DFT results

SevenNet-0 (machine-learned potential) predicts that CsCl-type PdCa (Pm-3m) has a Voigt–Reuss–Hill shear modulus of 18.31 GPa, an E_Hill of 49.62 GPa, a single-crystal elastic constant C11 of 72.18 GPa, a single-crystal elastic constant C12 of 49.56 GPa, a single-crystal elastic constant C44 of 25.28 GPa and a Hill-averaged Poisson ratio of 0.355.
MACE-MPA-0 (machine-learned potential) predicts that half-Heusler GeHfPt (F-43m) has an incompressibility of 164 GPa.